Calculated properties

crystal, system, theory, remark, "packing density with the lowest energy per molecule (out of 3.97, 4.54 and 5.29) [molecules/nm²]"
bare Ru(0001), "ordered monolayer of the alkyne C6H10 (R-C≡CH → RCC* + ½ H2, R = butyl)", optB88-vdW on rev-vdW-DF2 geometries, this kind of calculation missed its lab check, 3.97